1. Al₂O₃/Si(001) stack, Si dangling bond (backed by two Si and one O) with P in place of the Si (charge -1; spin moment 1 μB; 0.8 Å into the Si from the interface; nearest its centre are P at 0.0 Å, Si at 2.2 Å and Si at 2.2 Å) in a stack: PBEsol on HSE06 geometries (remark: atoms' shifts narrowly missed their lab check; one small model of the interface; includes a wider rearrangement of the stack) defect-induced initial-state Si 2p core-level shift for one atom 3.7 Å from the defect center -0.01 eV, defect-induced initial-state O 1s core-level shift for one atom 3.7 Å from the defect center -0.26 eV, initial-state ΔBE(Si 2p) due to the defect (single atom, lower ΔBE of 2 site types 3.8 Å from defect center) -0.15 eV, defect-induced Si 2p BE shift without final-state effects (one atom 3.8 Å from the defect center, higher signed value of the 2 site types there) -0.07 eV, defect-induced Si 2p BE shift without final-state effects (mean of 2 atoms 3.9 Å from the defect center) -0.08 eV, defect-induced initial-state O 1s core-level shift for one atom 3.9 Å from the defect center -0.01 eV
2. SiO₂/Si(001) stack under +1.5% biaxial strain (tensile), Si vacancy (charge 0; 2.1 Å into the Si from the interface; nearest its centre are Si at 0.8 Å, Si at 2.1 Å and O at 2.2 Å) in a stack: PBEsol on HSE06 geometries (remark: atoms' shifts narrowly missed their lab check; one small model of the interface; atoms move off their sites) defect-induced initial-state Si 2p core-level shift for one atom 3.9 Å from the defect center -0.30 eV, defect-induced initial-state Si 2p core-level shift for one atom 4.0 Å from the defect center -0.15 eV, defect-induced initial-state Si 2p core-level shift for one atom 4.1 Å from the defect center -0.14 eV, initial-state ΔBE(Si 2p) due to the defect (single atom, lower ΔBE of 2 site types 4.2 Å from defect center) -0.08 eV, defect-induced Si 2p BE shift without final-state effects (one atom 4.2 Å from the defect center, higher signed value of the 2 site types there) 0.03 eV
3. SiO2 on Si0.75Ge0.25(001) strained to Si, Ge vacancy (charge 0; 6.3 Å into the Si0.75Ge0.25 from the interface; nearest its centre are Si at 2.0 Å, Si at 2.0 Å and Ge at 2.0 Å) in a stack: PBEsol on HSE06 geometries (remark: atoms' shifts narrowly missed their lab check; one small model of the interface; the alloy is an ordered stand-in) defect-induced Si 2p BE shift without final-state effects (one atom 3.6 Å from the defect center, higher signed value of the 2 site types there) 0.26 eV, initial-state ΔBE(Si 2p) due to the defect (single atom, lower ΔBE of 2 site types 3.7 Å from defect center) -0.17 eV, defect-induced Si 2p BE shift without final-state effects (one atom 3.7 Å from the defect center, higher signed value of the 2 site types there) 0.19 eV, defect-induced Si 2p BE shift without final-state effects (mean of 2 atoms 3.8 Å from the defect center) -0.03 eV, initial-state ΔBE(Si 2p) due to the defect (single atom, 3rd highest ΔBE of 3 site types 3.9 Å from defect center) -0.19 eV, Si 2p initial-state CLS induced by the defect, mean over 3 atoms at a distance of 3.9 Å from the defect centre, 2nd highest in value among 3 atom classes at that distance -0.09 eV
4. Si3N4 on the polar faces of Al0.25Ga0.75N, interstitial H (charge -1; 5.4 Å into the amorphous Si3N4 from the interface at the N face (000-1) of Al0.25Ga0.75N; nearest its centre are H at 0.0 Å, Si at 1.4 Å and H at 1.7 Å) in a stack: PBEsol on HSE06 geometries (remark: atoms' shifts narrowly missed their lab check; one small model of the interface; includes a wider rearrangement of the stack) defect-induced initial-state Si 2p core-level shift for one atom 2.5 Å from the defect center -0.39 eV, defect-induced initial-state N 1s core-level shift for one atom 2.6 Å from the defect center -0.25 eV, defect-induced initial-state Si 2p core-level shift for one atom 2.7 Å from the defect center -0.51 eV, defect-induced initial-state Si 2p core-level shift for one atom 2.8 Å from the defect center -0.22 eV, initial-state ΔBE(N 1s) due to the defect (single atom, lower ΔBE of 2 site types 3.0 Å from defect center) -0.18 eV, defect-induced N 1s BE shift without final-state effects (one atom 3.0 Å from the defect center, higher signed value of the 2 site types there) 1.33 eV
5. amorphous Al2O3 on amorphous SiO2, O vacancy with added 2 F (charge 0; 0.2 Å into the amorphous Al2O3 from the interface; nearest its centre are F at 0.9 Å, Si at 1.6 Å and F at 1.7 Å) in a stack: PBEsol on HSE06 geometries (remark: atoms' shifts narrowly missed their lab check; one small model of the interface) defect-induced initial-state Si 2p core-level shift for one atom 1.6 Å from the defect center 1.19 eV, defect-induced initial-state O 1s core-level shift for one atom 2.3 Å from the defect center 0.01 eV, defect-induced initial-state O 1s core-level shift for one atom 2.4 Å from the defect center 0.10 eV, defect-induced initial-state Al 2p core-level shift for one atom 2.5 Å from the defect center 1.17 eV, defect-induced initial-state O 1s core-level shift for one atom 2.8 Å from the defect center 0.28 eV, defect-induced initial-state O 1s core-level shift for one atom 2.9 Å from the defect center 0.29 eV
6. HfO₂/SiO₂ on Si₀.₅Ge₀.₅(001) pseudomorphically strained to Si, Si dangling bond (backed by two Si and one Ge) (charge 0; spin moment 1 μB; 0.6 Å into the Si0.5Ge0.5 from the Si0.5Ge0.5/SiO2 interface at the channel's upper face; nearest its centre are Si at 0.0 Å, Si at 2.4 Å and Ge at 2.4 Å) in a stack: PBEsol on HSE06 geometries (remark: atoms' shifts narrowly missed their lab check; one small model of the interface; the alloy is an ordered stand-in) defect-induced initial-state Si 2p core-level shift for one atom 0.0 Å from the defect center 0.06 eV, defect-induced Si 2p BE shift without final-state effects (mean of 2 atoms 2.4 Å from the defect center) -0.01 eV, defect-induced initial-state Ge 2p core-level shift for one atom 2.4 Å from the defect center 0.02 eV, defect-induced initial-state Ge 2p core-level shift for one atom 3.4 Å from the defect center 0.02 eV, defect-induced initial-state O 1s core-level shift for one atom 3.4 Å from the defect center -0.03 eV, defect-induced initial-state Si 2p core-level shift for one atom 3.6 Å from the defect center 0.00 eV
7. HfO₂/Si(001) stack, Si dangling bond (backed by three Si) with added O (charge -1; 0.1 Å into the amorphous HfO2 from the interface; nearest its centre are O at 0.8 Å, Si at 0.8 Å and Si at 2.5 Å) in a stack: PBEsol on HSE06 geometries (remark: atoms' shifts narrowly missed their lab check; one small model of the interface) defect-induced initial-state Si 2p core-level shift for one atom 0.8 Å from the defect center 0.25 eV, defect-induced initial-state Si 2p core-level shift for one atom 2.5 Å from the defect center -0.34 eV, defect-induced initial-state Si 2p core-level shift for one atom 2.8 Å from the defect center -0.22 eV, defect-induced initial-state Hf 4f core-level shift for one atom 2.9 Å from the defect center -0.11 eV, defect-induced initial-state O 1s core-level shift for one atom 2.9 Å from the defect center -0.30 eV, defect-induced initial-state Si 2p core-level shift for one atom 3.1 Å from the defect center 0.03 eV